compound & space group & theory & result \\
\hline
Mg$_2$O$_8$OsPa & Cmmm, no. 65 & r2SCAN & V/N 11.9 Å3/atom \\
Sc4Pt7Ga6 & Im-3m & r2SCAN & magnitude of the Ga quadrupole coupling constant 7.74 MHz; maximum gallium nuclear quadrupole resonance (NQR) frequency 3.87 MHz \\
C$_6$H$_8$O$_4$ & P1, no. 1 & r2SCAN+rVV10 & splitting of the top two valence bands 0.59 eV \\
PoS$_2$Y$_2$ & P$\bar{3}$m1, no. 164 & r2SCAN+rVV10 & heat of formation -2.06 eV/atom \\
C$_{12}$H$_{10}$O$_4$PbS$_2$ & C2/c, no. 15 & r2SCAN+rVV10 shifted to the HSE06 gap & theoretical absorption onset energy minus bandgap 0.03 eV; direct absorption onset at α = 10 μm⁻¹ 2.61 eV; direct absorption coefficient at 589 nm 0.00 per μm; η$_{max}$ of an ideal 0.5 μm thick solar cell (direct transitions only) 11.7 % \\
BiPdSr & P$\bar{6}$m2, no. 187 & r2SCAN+rVV10 & Sr 4d contribution to N(E$_F$) in states per eV per Sr atom 0.25; Pd 4d contribution to N(E$_F$) in states per eV per Pd atom 0.27; Bi 6s contribution to N(E$_F$) in states per eV per Bi atom 0.016; Bi 6p contribution to N(E$_F$) in states per eV per Bi atom 0.72 \\
Sn$_2$TmZn & P4/nmm, no. 129 & r2SCAN & G 33.3 GPa; modulus of elasticity in tension 86.1 GPa; Poisson ratio (ν) 0.29; ρ 8.69 g/cm^3; bulk modulus of elasticity 69.1 GPa; universal elastic anisotropy (A$_U$) 0.35 \\
AcCrO$_4$ & I4$_1$/amd, no. 141 & r2SCAN+U & electric field gradient V$_{zz}$ at O -4.88 ×10²¹ V/m²; O-site field-gradient asymmetry parameter 0.79; magnitude of the O quadrupole coupling constant 3.02 MHz; maximum oxygen nuclear quadrupole resonance (NQR) frequency 0.827 MHz \\
Au$_6$Nd$_3$Sn$_5$ & Pmmn, no. 59 & r2SCAN & heat of formation -0.66 eV/atom \\
CaSc2Au3 & P4/mmm & r2SCAN & intraband plasma frequency 5.00 eV; r.m.s. Fermi speed 5.84 ×10⁵ m/s; λ × ρ$_0$ 12.3 ×10⁻¹⁶ Ω m²; smallest intraband plasma frequency 3.17 eV; plasma frequency along the direction where it is highest 5.70 eV; product of resistivity and electron mean free path along the most favourable axis 10.0 ×10⁻¹⁶ Ω m² \\
AuPt$_2$V & P4/mmm, no. 123 & r2SCAN & average partial charge on vanadium by Bader partitioning 1.29 e; average partial charge on platinum by Bader partitioning -0.61 e; average partial charge on gold by Bader partitioning -0.06 e \\
NiSc$_3$Si$_3$ & Pnma, no. 62 & r2SCAN & density of states at the Fermi level 0.51 per eV per atom \\
GaMnNiZn & F$\bar{4}$3m, no. 216 & r2SCAN & 4s orbital population per Ga atom (occupied states) 1.4; barycentre of the filled part of the Ga 4s band referenced to the Fermi energy -7.70 eV; 4p orbital population per Ga atom (occupied states) 3.1; barycentre of the filled part of the Ga 4p band referenced to the Fermi energy -4.01 eV \\
GeTe & Pnma & r2SCAN + SOC & VB spin splitting 0.00 meV; valence-band spin-splitting coefficient α 0.00 eV Å; magnitude of the conduction-band spin splitting 0.00 meV; conduction-band spin-splitting coefficient α 0.00 eV Å \\
Ge$_2$PdSr$_2$ & C2/m, no. 12 & r2SCAN & interband imaginary permittivity ε″ at 0.5 eV 44; interband imaginary permittivity ε″ at 0.75 eV 15; interband imaginary permittivity ε″ at 1 eV 13; interband imaginary permittivity ε″ at 1.25 eV 14; interband imaginary permittivity ε″ at 1.5 eV 12; interband imaginary permittivity ε″ at 2 eV 11 \\
Al$_9$Mn$_2$Sr & P6/mmm, no. 191 & r2SCAN & heat of formation -0.20 eV/atom \\
marcasite CoS$_2$ & - & r2SCAN & CIELAB lightness L* 68; a* -2; CIELAB b* (+ yellow, − blue) -2; C*$_{ab}$ 2 \\
Na$_3$O$_8$Sc$_3$Sn & R$\bar{3}$m, no. 166 & r2SCAN & splitting of the top two valence bands 0.00 eV \\
Ba2RhN & P4/mmm & r2SCAN+rVV10 & heat of formation -0.55 eV/atom \\
C$_{14}$H$_8$CuN$_8$ & Cc, no. 9 & r2SCAN+rVV10 & heat of formation 0.14 eV/atom \\
Al9Si2O16(BO3) & Cm & r2SCAN & V/N 10.6 Å3/atom \\
MgRhIrO6 & P-31c & r2SCAN & electric field gradient V$_{zz}$ at O 8.70 ×10²¹ V/m²; O-site field-gradient asymmetry parameter 0.08; magnitude of the O quadrupole coupling constant 5.39 MHz; maximum oxygen nuclear quadrupole resonance (NQR) frequency 1.61 MHz \\
Ba$_3$Ge$_2$Zn$_3$ & Cmcm, no. 63 & r2SCAN & reflectance at a wavelength of 450 nm 43 %; reflectance at a wavelength of 550 nm 43 %; reflectance at a wavelength of 633 nm 47 %; reflectance at a wavelength of 650 nm 48 % \\
GdHS & P-6m2 & r2SCAN & CBM effective mass 0.45 mₑ \\
La$_7$PdRh$_4$ & Cm, no. 8 & r2SCAN & average partial charge on lanthanum by Bader partitioning 1.23 e; average partial charge on rhodium by Bader partitioning -1.76 e; average partial charge on palladium by Bader partitioning -1.54 e \\
Na3Np3PuS8 & R-3m & r2SCAN & density of states at the Fermi level 0.46 per eV per atom \\
Ca$_6$PtZn$_5$ & Cmmm, no. 65 & r2SCAN & density of states at the Fermi level with spin-orbit coupling 0.62 per eV per atom; cohesive energy including spin-orbit coupling 2.42 eV/atom \\
rhodonite (MnO$_3$Si) & P$\bar{1}$, no. 2 & r2SCAN+U & elastic tensor component C$_{44}$ 51.9 GPa; elastic tensor component C$_{55}$ 43.2 GPa; elastic tensor component C$_{66}$ 39.7 GPa; elastic tensor component C$_{14}$ 7.9 GPa; elastic tensor component C$_{15}$ 14.0 GPa; elastic tensor component C$_{16}$ 10.1 GPa \\
Al$_2$Ir$_3$V & P4/mmm, no. 123 & r2SCAN & heat of formation -0.88 eV/atom \\
ZrRuAu2 & P4/mmm & r2SCAN & average Bader volume per Zr atom 12.5 Å3; average Bader volume per Ru atom 17.4 Å3; average Bader volume per Au atom 18.8 Å3 \\
Mn$_3$Ta$_2$Ti$_3$ & Immm, no. 71 & r2SCAN & intraband plasma frequency 4.58 eV; r.m.s. Fermi speed 3.43 ×10⁵ m/s; λ × ρ$_0$ 8.84 ×10⁻¹⁶ Ω m²; smallest intraband plasma frequency 3.23 eV; plasma frequency along the direction where it is highest 5.79 eV; product of resistivity and electron mean free path along the most favourable axis 5.58 ×10⁻¹⁶ Ω m² \\
Ba$_2$Cr$_3$La$_3$O$_{15}$Ti$_2$ & Cmmm, no. 65 & r2SCAN+U & heat of formation -3.26 eV/atom \\